Calculated properties

formula & symmetry & system & functional & result \\
\hline
AcZn2GeSi & I4mm & - & r²SCAN+rVV10 & incompressibility 79 GPa \\
GaTaO4 & Pc & - & r²SCAN+rVV10 & formation energy -2.72 eV atom⁻¹ \\
Tl2Ag3InTe4 & Pmn21 & - & r²SCAN+rVV10 & formation energy -0.26 eV atom⁻¹ \\
Ba2TiGe2O8 & P4bm & - & r2SCAN & net magnetization 0.00 μB per atom \\
orthorhombic Na2PtO2 & No. 71 & - & PBE & shear modulus of elasticity 27 GPa; elastic modulus 73 GPa \\
rhombohedral PaNbN2 & No. 166 & - & r2SCAN & formation energy -1.48 eV atom⁻¹ \\
triclinic Hg2PtI6 & No. 2 & gap: HSE06, wavelength: 589, thickness: 500 & r²SCAN with independent particles and HSE06's gap, at long wavelengths & zero-frequency IPA refractive index n(0) 2.54; long-wavelength birefringence in the independent-particle approximation 0.337 \\
rhombohedral CsCrTe2 & No. 160 & - & r2SCAN & crystallographic density Dx 5.55 g/cc; energy above the lowest-energy combination of other phases -5 meV per atom; atomisation energy per atom 2.97 eV atom⁻¹ \\
tetragonal K3CoO2 & No. 136 & - & r2SCAN & crystallographic density Dx 2.70 g/cc; energy above the lowest-energy combination of other phases 8 meV per atom; atomisation energy per atom 3.36 eV atom⁻¹ \\
tetragonal RbMgI2Br & No. 127 & - & r2SCAN & net magnetization 0.00 μB per atom \\
Y3Tc5NiSi6 & F222 & - & r²SCAN+rVV10 & formation energy -0.70 eV atom⁻¹ \\
hexagonal Zr2Tl3C & No. 194 & non-spin-polarized & r2SCAN & formation energy -0.38 eV atom⁻¹ \\